{"compound": "am-SiO₂ with a surface OH concentration of 4.1 per nm²", "system": "C atom (in C2H5OSb; bonded to 3 H and C) of the adsorbed product of the step O-H* + O-Sb(OEt)2* → (O)2Sb(OEt)* + EtOH (earlier: Sb(OEt)3 binds at O-H and loses OEt as EtOH), surface coverage 0.69 nm⁻²", "method": "r2SCAN on r2SCAN+rVV10 geometries", "remark": "one small patch, and a learned potential made the glass; the surface is metastable, as it has a lower form; the product may have lower forms; less sure, as electrons probably drifted into a level that the hole pulls down", "Bader charge on C in the core-hole state, including the charge of the hole [e]": -1.10, "ΔN_Bader of the adsorbate (core-hole state minus ground state, overestimates charge transfer)": 0.07}